DFT results

Crystal	Space group	Theory	Result
C13H18N2O4	P-1	r2SCAN+rVV10	electrons per atom (filled shells, N 2p) 2.8; band centre from the valence band top (filled shells, N 2p) -6.13 eV
cubic Ba$_2$CmReO$_6$	Fm$\bar{3}$m, #225	r2SCAN	electrons per atom (filled shells, Re 5d) 4.3; band centre from the Fermi level (filled shells, Re 5d) -4.90 eV; electrons per atom (filled shells, O 2p) 5.0; band centre from the Fermi level (filled shells, O 2p) -4.46 eV
La2Pd3PtIn2	P3m1	r2SCAN	electrons per atom (filled shells, La 5d) 2.1; band centre from the Fermi level (filled shells, La 5d) -2.57 eV; electrons per atom (filled shells, La 4f) 0.2; band centre from the Fermi level (filled shells, La 4f) -2.37 eV; electrons per atom (filled shells, Pd 4d) 9.3; band centre from the Fermi level (filled shells, Pd 4d) -3.11 eV
orthorhombic Rh$_3$HfSc$_2$Ge$_3$	Amm2, #38	r2SCAN	electrons per atom (filled shells, Sc 3d) 1.8; band centre from the Fermi level (filled shells, Sc 3d) -2.36 eV; electrons per atom (filled shells, Hf 5d) 3.0; band centre from the Fermi level (filled shells, Hf 5d) -2.82 eV; electrons per atom (filled shells, Rh 4d) 8.3; band centre from the Fermi level (filled shells, Rh 4d) -2.98 eV
LaCuF5	C2/c	r2SCAN+U	electrons per atom (filled shells, F 2p) 5.6; band centre from the valence band top (filled shells, F 2p) -2.69 eV
monoclinic AlAm$_2$H$_7$	C2/c, #15	r2SCAN	electrons per atom (filled shells, H 1s) 1.1; band centre from the valence band top (filled shells, H 1s) -5.26 eV
Y2Co2Ga3	C2/m	r2SCAN	electrons per atom (filled shells, Ga 4p) 2.3; band centre from the Fermi level (filled shells, Ga 4p) -3.05 eV
monoclinic aluminum phosphate	P2$_1$, #4	r2SCAN	electrons per atom (filled shells, Al 3p) 0.7; band centre from the valence band top (filled shells, Al 3p) -4.39 eV; electrons per atom (filled shells, P 3p) 1.1; band centre from the valence band top (filled shells, P 3p) -5.21 eV; electrons per atom (filled shells, O 2p) 5.1; band centre from the valence band top (filled shells, O 2p) -2.70 eV
cubic NiMgEuH$_4$	P2$_1$3, #198	r2SCAN	electrons per atom (filled shells, Eu 5d) 1.6; band centre from the valence band top (filled shells, Eu 5d) -4.18 eV; electrons per atom (filled shells, Eu 4f) 6.9; band centre from the valence band top (filled shells, Eu 4f) -0.14 eV; electrons per atom (filled shells, Ni 3d) 9.1; band centre from the valence band top (filled shells, Ni 3d) -2.33 eV
C7H6N6O2	P-1	r2SCAN+rVV10	electrons per atom (filled shells, N 2p) 3.1; band centre from the valence band top (filled shells, N 2p) -5.05 eV
orthorhombic Al$_6$Ga$_5$Y$_3$	Pmmn, #59	r2SCAN	electrons per atom (filled shells, Al 3p) 2.0; band centre from the Fermi level (filled shells, Al 3p) -4.26 eV
rhombohedral Ga$_2$Au$_4$Cu	R$\bar{3}$m, #166	r2SCAN	electrons per atom (filled shells, Ga 4p) 2.6; band centre from the Fermi level (filled shells, Ga 4p) -4.17 eV
hexagonal PbAgY	P$\bar{6}$2m, #189	r2SCAN	electrons per atom (filled shells, Pb 6p) 3.3; band centre from the Fermi level (filled shells, Pb 6p) -2.52 eV
orthorhombic indium(I) tetrafluoroborate	Pnma, #62	r2SCAN	electrons per atom (filled shells, F 2p) 5.5; band centre from the valence band top (filled shells, F 2p) -4.48 eV
K2TiO2S	C2/c	r2SCAN	electrons per atom (filled shells, K 3p) 6.0; band centre from the valence band top (filled shells, K 3p) -12.81 eV; electrons per atom (filled shells, Ti 3d) 2.2; band centre from the valence band top (filled shells, Ti 3d) -2.90 eV; electrons per atom (filled shells, O 2p) 5.0; band centre from the valence band top (filled shells, O 2p) -2.55 eV
orthorhombic AuPt$_2$Mg$_3$GdLa$_2$	Amm2, #38	r2SCAN	electrons per atom (filled shells, La 5d) 2.5; band centre from the Fermi level (filled shells, La 5d) -2.25 eV; electrons per atom (filled shells, La 4f) 0.2; band centre from the Fermi level (filled shells, La 4f) -1.96 eV; electrons per atom (filled shells, Gd 5d) 2.3; band centre from the Fermi level (filled shells, Gd 5d) -2.28 eV
CrFe2CoP2	Pmc21	r2SCAN	electrons per atom (filled shells, P 3p) 3.8; band centre from the Fermi level (filled shells, P 3p) -5.65 eV
trigonal MnSr$_3$Sb$_2$O$_9$	P$\bar{3}$m1, #164	r2SCAN+U	electrons per atom (filled shells, O 2p) 5.2; band centre from the Fermi level (filled shells, O 2p) -4.16 eV
hexagonal GaPtNi	P6$_3$/mmc, #194	r2SCAN	electrons per atom (filled shells, Ni 3d) 8.9; band centre from the Fermi level (filled shells, Ni 3d) -1.58 eV; electrons per atom (filled shells, Pt 5d) 9.0; band centre from the Fermi level (filled shells, Pt 5d) -3.70 eV; electrons per atom (filled shells, Ga 4s) 1.2; band centre from the Fermi level (filled shells, Ga 4s) -7.52 eV
tetragonal PdRh$_3$Sr$_2$Ge$_4$	P$\bar{4}$m2, #115	r2SCAN	electrons per atom (filled shells, Ge 4p) 2.9; band centre from the Fermi level (filled shells, Ge 4p) -3.32 eV
orthorhombic AuLaOTe	Cmme, #67	r2SCAN	electrons per atom (filled shells, O 2p) 4.7; band centre from the valence band top (filled shells, O 2p) -3.98 eV; electrons per atom (filled shells, Te 5s) 1.7; band centre from the valence band top (filled shells, Te 5s) -11.55 eV; electrons per atom (filled shells, Te 5p) 4.6; band centre from the valence band top (filled shells, Te 5p) -2.79 eV
rhombohedral Zn$_7$Cu$_2$La$_3$	R$\bar{3}$m, #166	r2SCAN	electrons per atom (filled shells, Zn 3d) 10; band centre from the Fermi level (filled shells, Zn 3d) -7.28 eV
C2H6N6	P21/c	r2SCAN+rVV10	electrons per atom (filled shells, C 2p) 2.6; band centre from the valence band top (filled shells, C 2p) -5.77 eV; electrons per atom (filled shells, H 1s) 0.6; band centre from the valence band top (filled shells, H 1s) -6.33 eV; electrons per atom (filled shells, N 2p) 3.4; band centre from the valence band top (filled shells, N 2p) -4.91 eV
Ce3Rh2Ge2	Pbcm	r2SCAN	electrons per atom (filled shells, Ce 5d) 2.1; band centre from the Fermi level (filled shells, Ce 5d) -2.37 eV; electrons per atom (filled shells, Ce 4f) 1.2; band centre from the Fermi level (filled shells, Ce 4f) -0.41 eV; electrons per atom (filled shells, Rh 4d) 8.3; band centre from the Fermi level (filled shells, Rh 4d) -2.73 eV
monoclinic NpMnTlSe$_3$	P2$_1$/m, #11	r2SCAN+rVV10	electrons per atom (filled shells, Np 5f) 4.2; band centre from the valence band top (filled shells, Np 5f) -0.66 eV; electrons per atom (filled shells, Se 4p) 4.6; band centre from the valence band top (filled shells, Se 4p) -3.07 eV
orthorhombic AlLa$_2$Ge$_3$	Pmm2, #25	r2SCAN	electrons per atom (filled shells, Ge 4s) 1.3; band centre from the Fermi level (filled shells, Ge 4s) -8.99 eV; electrons per atom (filled shells, Ge 4p) 2.8; band centre from the Fermi level (filled shells, Ge 4p) -3.29 eV
monoclinic Ge$_7$F$_{16}$	Cc, #9	r2SCAN+rVV10	electrons per atom (filled shells, Ge 4s) 1.5; band centre from the valence band top (filled shells, Ge 4s) -3.80 eV; electrons per atom (filled shells, Ge 4p) 0.9; band centre from the valence band top (filled shells, Ge 4p) -3.68 eV; electrons per atom (filled shells, F 2p) 5.6; band centre from the valence band top (filled shells, F 2p) -3.85 eV
BaFeSn2F8	P-1	r2SCAN+U	electrons per atom (filled shells, Ba 5p) 5.9; band centre from the valence band top (filled shells, Ba 5p) -12.11 eV; electrons per atom (filled shells, Fe 3d) 6.1; band centre from the valence band top (filled shells, Fe 3d) -3.19 eV; electrons per atom (filled shells, Sn 5s) 1.7; band centre from the valence band top (filled shells, Sn 5s) -3.97 eV
orthorhombic Mg$_3$Cs$_2$SiAs$_4$	C222, #21	r2SCAN+rVV10	electrons per atom (filled shells, Cs 5p) 6.0; band centre from the valence band top (filled shells, Cs 5p) -8.76 eV; electrons per atom (filled shells, Si 3p) 2.5; electrons per atom (filled shells, As 4s) 1.7; band centre from the valence band top (filled shells, As 4s) -9.86 eV; electrons per atom (filled shells, As 4p) 4.5
monoclinic C$_6$H$_{16}$F$_4$N$_2$Si	P2$_1$, #4	r2SCAN+rVV10	electrons per atom (filled shells, N 2p) 3.7; band centre from the valence band top (filled shells, N 2p) -4.33 eV; electrons per atom (filled shells, H 1s) 0.8; band centre from the valence band top (filled shells, H 1s) -4.44 eV; electrons per atom (filled shells, Si 3p) 0.8; band centre from the valence band top (filled shells, Si 3p) -4.26 eV
monoclinic In$_3$CuSr$_3$	C2/m, #12	r2SCAN	electrons per atom (filled shells, Cu 3d) 9.8; band centre from the Fermi level (filled shells, Cu 3d) -2.83 eV; electrons per atom (filled shells, In 5s) 1.5; band centre from the Fermi level (filled shells, In 5s) -5.17 eV; electrons per atom (filled shells, In 5p) 2.8; band centre from the Fermi level (filled shells, In 5p) -1.50 eV
hexagonal Sn$_6$Mn$_6$Sc	P6/mmm, #191	r2SCAN	electrons per atom (filled shells, Sc 3d) 1.9; band centre from the Fermi level (filled shells, Sc 3d) -1.75 eV; electrons per atom (filled shells, Mn 3d) 5.7; band centre from the Fermi level (filled shells, Mn 3d) -2.70 eV; electrons per atom (filled shells, Sn 5s) 1.5; band centre from the Fermi level (filled shells, Sn 5s) -7.70 eV